DFT results

We ran r2SCAN + T-matrix and Boltzmann transport on an As<sub>Te</sub> center in ZnTe (defect charge -1, concentration 1e20 cm⁻³, carrier-phonon scattering not included) (remark: this method missed its lab check on dopants that give free carriers) and found that its mean phonon-defect scattering rate from the mass change alone (0.5 THz) is 0.015 ns⁻¹, its mean phonon-defect scattering rate from the mass change alone (1 THz) is 0.31 ns⁻¹, its mean phonon-defect scattering rate from the mass change alone (1.5 THz) is 2.9 ns⁻¹ and its mean phonon-defect scattering rate from the mass change alone (2 THz) is 7.7 ns⁻¹. We ran rev-vdW-DF2//r2SCAN+rVV10 on the reaction O-SiH2(NEt2)* + H2 → O-SiH3* + HNEt2 (co-reactant's ligand exchange; following O-H* + SiH2(NEt2)2 → O-SiH2(NEt2)* + HNEt2; the grafted Si is bonded to one O of the surface) on α-cristobalite SiO<sub>2</sub>(101) with a single-silanol surface concentration of 4.9 × 10¹⁴ cm⁻² (cell area 1.63 nm²) (remark: not checked against measurements) and found that its adsorption energy before reaction (negative if bound) is -0.05 eV, its reaction energy (from the separated reactants to the separated products) is 0.96 eV, its reaction energy (from the separated reactants to the adsorbed products, before desorption) is 0.43 eV and its desorption energy of the gaseous product is 0.54 eV. When an Ar<sub>i</sub> center in hexagonal GeO<sub>2</sub> is calculated with DD-RSH-CAM (remark: the guest may have taken a host atom's site), the distance from the Ar atom to its nearest neighbour, Ge (charge +2) is 2.95 Å. When heavily doped GaAs (F-43m) with 3.12% substitution of Ga by B ([B] = 6.9×10²⁰ cm⁻³) (periodically doped with neutral impurities, r2SCAN cell parameters from before doping, excluding SOC) is calculated with HSE06 on r2SCAN geometries (remark: not checked against measurements), the band velocity relative to the undoped band's (corrected for the array's band folding, conduction band, at the level that one electron per dopant would reach) is 0.98, the spectral weight kept by the unfolded band (conduction band, at the level that one electron per dopant would reach) is 86 %, the share of the band on B (conduction band, at the level that one electron per dopant would reach) is 3.8 % and the share of the band on the replaced atom before doping (conduction band, at the level that one electron per dopant would reach) is 1.9 %. We ran PBEsol ΔSCF on r2SCAN+rVV10 geometries on a Si atom (in SiH3; bonded to 3 H, and to 2 La of the surface) of reacted Si2H6 (split into SiH3 (on O) and SiH3 (on La)) on pristine hexagonal La<sub>2</sub>O<sub>3</sub>(0001) (areal coverage of 0.83 per square nanometer) (remark: not checked against measurements; other products may be lower; a little less sure, as it converged slowly) and found that its core-level Si 2p3/2 binding-energy shift (relative to Si bonded to 3 H and Si in gaseous Si2H6) is -2.79 eV. We ran LAK on r2SCAN geometries on heavily doped InP (F-43m) with 1.56% substitution of In by C ([C] = 3.1×10²⁰ cm⁻³) (q = 0 dopants in a periodic supercell, undoped-host r2SCAN+rVV10 lattice parameters, 3m site symmetry, scalar-relativistic) (remark: not checked against measurements; another form is close in energy, and other methods may prefer it; the conduction band edge is ill-defined) and found that its shift on doping of the lowest level into which the conduction band edge splits (minority spin) is -0.329 eV, its spectral weight of the lowest level into which the conduction band edge splits (minority spin) is 18 %, its shift on doping of the second-lowest level into which the conduction band edge splits (minority spin) is -0.159 eV, its spectral weight of the second-lowest level into which the conduction band edge splits (minority spin) is 46 %, its shift on doping of the third-lowest level into which the conduction band edge splits (minority spin) is 0.313 eV and its spectral weight of the third-lowest level into which the conduction band edge splits (minority spin) is 33 %. We ran rev-vdW-DF2 on the TiSi<sub>2</sub>(111) surface reaction TiCl<sub>4</sub>* → TiCl<sub>3</sub>* + Cl* (C54 structure, Si-terminated slab, 5.9 at./nm² of preadsorbed I) (supercell area of 1.36 nm²) (remark: this method missed its lab check on clean surfaces' barriers; the layer has a lower arrangement that the search missed; any barrier to entering the layer is left out; only an estimate, as no saddle converged) and found that its energy of the transition state relative to the gas-phase reactant is 0.09 eV. We ran r2SCAN ΔSCF on a Ga atom (with a share of the trapped electrons; neighbours O at 1.89, 1.90 and 1.90 Å; nearest metal Zn at 2.42 Å; 1.62 Å from the defect) at an O vacancy (charge 0; the missing O was bonded to 1 Ga and 3 Zn; nearest metals Zn at 1.6 Å, Ga at 1.6 Å, Zn at 2.4 Å, Zn at 2.4 Å and Ga at 3.2 Å) in non-crystalline Ga-Zn oxide of metal composition Ga:Zn = 1:5 (remark: not checked against measurements; a learned potential made the glass) and found that its core-level Ga 2p binding-energy shift (relative to its element's mean in the defect-free film) is -0.33 eV. We ran r2SCAN+rVV10 on the reaction NH3(g) → NH2* + H* (dissociative adsorption; NH2 goes to the In atom and H to the P atom) at the two atoms of one dimer (bare In and bare P) on clean InP(001)-2×4 with mixed dimers (cell area 2.77 nm²) (remark: its k-points omit Γ, so the gap may be too wide) and found that its highest occupied level of the slab (before the step, relative to vacuum) is -4.67 eV and its lowest unoccupied level of the slab (before the step, relative to vacuum) is -3.30 eV. We ran r²SCAN on a Ga atom (bonded to 4 O; 3.51 Å from the defect) at an O vacancy (charge +2; the missing O was bonded to 2 Ga and 1 Zn; nearest metals Ga at 2.0 Å, Ga at 2.4 Å, Zn at 2.7 Å, Ga at 3.5 Å and Ga at 3.7 Å) in amorphous Ga-Zn oxide (Ga:Zn = 1:1) (remark: such values missed their lab check; a learned potential made the glass; the sign means little, as η is near 1) and found that its quadrupole coupling C_Q of ⁷¹Ga is -10.2 MHz and its field-gradient asymmetry η is 0.98. We ran GGA-PBEsol on Ir_Ag at the 1/2⟨110⟩ edge dislocation in cubic Ag (Fm-3m) (1/2⟨110⟩(111) slip system, dislocation line along ⟨112⟩, one defect every 9.9 Å along the dislocation) and found that its distance from Ir to its nearest atom (at the core) is 2.76 Å, its Löwdin charge of Ir (at the core) is -0.43 e, its distance of its best site from the core's centre is 6.4 Å and its excess Voronoi volume of its best site in the clean core is -2.1 %. When the NiSi(111) slab with one Zr atom substituted at the Si site 4.9 Å below its Ni/Si-terminated surface (b < a < c setting) is calculated with BEEF-vdW on rescaled rev-vdW-DF2 geometries (remark: the same calculation in rev-vdW-DF2 missed its lab check on pure metals), the substitution energy (Zr taken from solid Zr, Si returned to solid Si) is 0.52 eV. When lanthanum atom replacing molybdenum in a free-standing 2H-MoSe<sub>2</sub> monolayer is calculated with rev-vdW-DF2 (remark: not checked against measurements), the formation energy when neutral (from double-hcp La and bcc Mo) is 1.48 eV. When the gas-phase dissociative ionization e⁻ + NbF5(NCMe) → NbF5⁺ + MeCN + 2 e⁻ (NCMe: acetonitrile) is calculated with ωB97M-V//ωB97X-D3(BJ) (remark: not checked against measurements), the thermochemical threshold energy at 0 K is 14.08 eV. When Ni(PF<sub>3</sub>)<sub>2</sub>* → Ni(PF<sub>3</sub>)* + PF<sub>3</sub>* on Al-terminated Ni<sub>2</sub>Al<sub>3</sub>(10-11) is calculated with harmonic transition-state theory on optB88-vdW//rev-vdW-DF2 (remark: the same calculation in rev-vdW-DF2 missed its lab check on barriers), the log10 of the forward rate constant in s⁻¹ (200 °C) is 1.4, the log10 of the forward rate constant in s⁻¹ (300 °C) is 3.4 and the log10 of the forward rate constant in s⁻¹ (400 °C) is 4.8. We ran B2GP-PLYP-D3(BJ)//ωB97X-D3(BJ) on the gas-phase ion-pair formation e⁻ + CoCp(py) → CoCp⁻ + pyridine⁺ + e⁻ (py: pyridine) (remark: not checked against measurements; a structure keeps a stray imaginary mode) and found that its thermochemical threshold energy at 0 K is 9.94 eV. We ran PBE0-D3(BJ)//ωB97X-D3(BJ) on the reaction of WBr5 with SiH2Cl2 to form W(SiHCl2)Br4 and HBr in the gas phase (remark: not checked against measurements; strong spin-orbit coupling is left out; an atom bridges the metal and another atom in the product) and found that its reaction enthalpy at 298 K is 56.4 kJ/mol. We ran rev-vdW-DF2 on the elementary step Al(CH<sub>3</sub>O)Cl* → AlCl* + CH<sub>3</sub>O* on the Al-terminated D0₂₃-ZrAl<sub>3</sub>(110) slab (remark: this method puts whole depositions too far uphill) and found that its reaction energy (each species adsorbed separately) is 0.35 eV. When Nb on Ir's site in amorphous Ir45Ta55 (mean over sites) is calculated with RPBE on r2SCAN geometries (remark: not checked against measurements; a learned potential made the glass; some hops differ from the host atom's; only 1 site gave a value; sites were chosen for an easy hop of the host's atom), the binding energy to a neighbouring Ir vacancy (positive if they attract) is -0.14 eV. When gas-phase HF activation by Rh(CH<sub>2</sub>CHCH<sub>2</sub>)(CO) through oxidative addition to yield RhH(CH<sub>2</sub>CHCH<sub>2</sub>)F(CO) is calculated with ωB97M-V//ωB97X-D3(BJ) (remark: this method missed its lab check on transition metals' reaction enthalpies), the reaction enthalpy at 298 K is -18.1 kJ/mol, the Gibbs energy of reaction at 100 °C and 1 bar is 33.6 kJ/mol, the Gibbs energy of reaction at 200 °C and 1 bar is 47.5 kJ/mol, the Gibbs energy of reaction at 300 °C and 1 bar is 61.4 kJ/mol and the Gibbs energy of reaction at 400 °C and 1 bar is 75.2 kJ/mol. When the reaction Mo(PF3)6* → Mo(PF3)5* + PF3* on Si-terminated tetragonal MoSi2(112) precovered with 2.4 Cl per nm² (1.65 nm² cell) is calculated with harmonic transition-state theory on RPBE//rev-vdW-DF2 (remark: may be too fast, as any rise to the separated fragments isn't counted; the reactant is unbound in this method, so this means little), the log10 of the forward rate constant in s⁻¹ (200 °C) is -3.5, the log10 of the forward rate constant in s⁻¹ (300 °C) is -0.5 and the log10 of the forward rate constant in s⁻¹ (400 °C) is 1.6. We ran r²SCAN on an extra Co atom in amorphous ZrO2 (charge +3, mean over cells' lowest sites) (remark: this method missed its lab check; a learned potential made the glass) and found that its distance from Co to its nearest atom is 1.82 Å. We ran HSE06 on r2SCAN geometries on Be interstitial at the Sb-core 90° Shockley partial dislocation in cubic GaSb (F-43m) (Burgers vector 1/6⟨112⟩, line along ⟨110⟩, glide plane (111), core structure: glide set, with the double-period reconstruction, one defect per 17.3 Å of line) (remark: the same calculation in r2SCAN missed its lab check in Si; the core shifts or is rebuilt, so it depends on the defects' spacing; includes the potential of a charged line, which depends on the cell; an electronic state is unsure) and found that its binding energy to the dislocation (positive if they attract, Fermi level at mid-gap, charge -2 at the core and 0 in the bulk) is 1.18 eV. We ran HSE06 on F on O's site next to La on Hf's site in HfZrO4 (Pc) (polar orthorhombic phase, Hf and Zr in alternate (001) planes, charge +1, spin 1/2, on the O site with 1 Hf and 2 Zr at a mean 2.11 Å, about C1 symmetry, nucleus: Hf with 7 O at 2.02 to 2.27 Å, 2.1 Å from the atom with the most spin) (remark: a lower, rearranged state exists) and found that its net spin on the atom (in its Voronoi cell) is -0.013 electrons, its net s spin on the atom (in its PAW sphere) is -0.001 electrons and its net d spin on the atom (in its PAW sphere) is -0.012 electrons.